DFT results

We ran PET-MAD-S 1.6 (machine-learned potential) on Mg2La2Pd (space group #139) (+3% biaxial strain in the (001) plane) and found that its volume is 27 Å3/atom.
We ran LDA (VWN) on SrPd2SiSb (space group #107) and found that its N(E) within ~0.2 eV of E_F is 0.511 states/eV per atom.
We ran AM05 on YCuIn (space group #194) (on the lattice of ScCuIn) and found that its N(E) within ~0.2 eV of E_F is 0.613 states/eV per atom.
We ran HSEsol on Ca2IrNi (space group #160) and found that its magnetic moment is 0.1 μB/atom.